SiC (P63mc, hexagonal), wurtzite structure, in tension along [10-10], other stresses relaxed
functional: r2SCAN meta-GGA
E_strain at tensile strain ε = 15%: 298.3 meV per atom
E_strain at tensile strain ε = 17.5%: 384.7 meV per atom
E_strain at tensile strain ε = 20%: 471.1 meV per atom

wurtzite GaN (P63mc), As on N's site next to Be on Ga's site, charge 0, Cs symmetry, local vibrational mode: the 2nd highest of 2, in a phonon gap
functional: HSE06 at r²SCAN's lattice
remark: its lab check passed, but had no case like this
harmonic vibrational frequency: 416 1/cm